CsRbSnBr3I3 (space group C2) / PBE (remark: doubtful: it includes the strain energy of another functional's geometry) / energy of mixing from Cs2SnBr3I3 and Rb2SnBr3I3 in the Fmm2 structure 0.667 meV/atom